bare (110) face of molybdenum, dicarbonyl(methylcyclopentadienyl)(nitrosyl)molybdenum adsorbed on a full inhibitor layer of acetic acid (bound by AcOH → C2H3O* + O* + ½ H2; 3.9 per nm²), less one molecule per cell,, A = 1.54 nm² per cell
functional: transition-state theory on rev-vdW-DF2//r2SCAN+rVV10
remark: not checked against measurements; with estimated vibrations
Arrhenius activation energy of molecular desorption (250 °C): 2.27 eV
log10 of the rate constant of molecular desorption in s⁻¹ (150 °C): -5.7
log10 of the rate constant of molecular desorption in s⁻¹ (250 °C): -0.5
log10 of the rate constant of molecular desorption in s⁻¹ (350 °C): 3.0